Formula  Case  Theory  Remark  Result
the gas-phase abstraction YCl3 + H → YCl2 + HCl  -  r2SCAN-D4//ωB97X-D3(BJ)  the same calculation in ωB97M-V missed its lab check on transition metals' reaction enthalpies  ΔH_rxn at 298 K 86.8 kJ mol⁻¹
atomic H adsorbed on amorphous SiO2 with 4.1 Si-CH3 per nm²  coverage 0.69 per nm², reacted: CH4 (with CH3 from the surface, unbound)  ωB97M-V//r2SCAN+rVV10  not checked against measurements; one small patch, and a learned potential made the glass; other products may be lower  reactive adsorption energy relative to the gas-phase molecule (negative = exothermic) -0.64 eV
gas-phase dissociation SiCl2(NHtBu)⁻ → SiCl(NHtBu) + Cl⁻  -  ωB97M-V//ωB97X-D3(BJ)  not checked against measurements  dissociation energy at 0 K 1.34 eV
elementary step chain-C6* → CCCC* + C2* on NiSi₂(111) (Si termination)  chain-C6: a chain of bare carbon atoms  RPBE//rev-vdW-DF2  not checked against measurements; the surface itself rearranges  reaction energy with each species adsorbed separately 1.01 eV